Simulation summary

When gaseous Co(NH2)2 (name: diamidocobalt) is calculated with binary-encounter-Bethe (BEB) theory on Hartree-Fock orbitals with an ωB97M-V threshold (remark: not checked against measurements; its ionization threshold is unsure; Hartree-Fock's electronic state may differ from DFT's), the Maxwellian electron-impact ionization rate coefficient at T<sub>e</sub> = 2 eV is 3.1e-16 m³/s, the Maxwellian electron-impact ionization rate coefficient at T<sub>e</sub> = 3 eV is 2.1e-15 m³/s, the Maxwellian electron-impact ionization rate coefficient at T<sub>e</sub> = 5 eV is 1.2e-14 m³/s and the Maxwellian electron-impact ionization rate coefficient at T<sub>e</sub> = 10 eV is 5.9e-14 m³/s.
When gaseous GeH2Br (name: bromogermyl radical) is calculated with binary-encounter-Bethe (BEB) theory on Hartree-Fock orbitals with an ωB97M-V threshold (remark: not checked against measurements), the Maxwellian electron-impact ionization rate coefficient at T<sub>e</sub> = 2 eV is 3.5e-16 m³/s, the Maxwellian electron-impact ionization rate coefficient at T<sub>e</sub> = 3 eV is 2.6e-15 m³/s, the Maxwellian electron-impact ionization rate coefficient at T<sub>e</sub> = 5 eV is 1.5e-14 m³/s and the Maxwellian electron-impact ionization rate coefficient at T<sub>e</sub> = 10 eV is 7.1e-14 m³/s.
We ran binary-encounter-Bethe (BEB) theory on Hartree-Fock orbitals with an ωB97M-V threshold on gaseous CClI (name: chloroiodomethylene) (remark: not checked against measurements) and found that its Maxwellian electron-impact ionization rate coefficient at T<sub>e</sub> = 2 eV is 4.1e-16 m³/s, its Maxwellian electron-impact ionization rate coefficient at T<sub>e</sub> = 3 eV is 3e-15 m³/s, its Maxwellian electron-impact ionization rate coefficient at T<sub>e</sub> = 5 eV is 1.7e-14 m³/s and its Maxwellian electron-impact ionization rate coefficient at T<sub>e</sub> = 10 eV is 8e-14 m³/s.
We ran binary-encounter-Bethe (BEB) theory on Hartree-Fock orbitals with an ωB97M-V threshold on gaseous C6F6 (name: hexafluorobenzene) (remark: not checked against measurements) and found that its Maxwellian electron-impact ionization rate coefficient at T<sub>e</sub> = 2 eV is 1.8e-16 m³/s, its Maxwellian electron-impact ionization rate coefficient at T<sub>e</sub> = 3 eV is 1.4e-15 m³/s, its Maxwellian electron-impact ionization rate coefficient at T<sub>e</sub> = 5 eV is 9.9e-15 m³/s and its Maxwellian electron-impact ionization rate coefficient at T<sub>e</sub> = 10 eV is 6.2e-14 m³/s.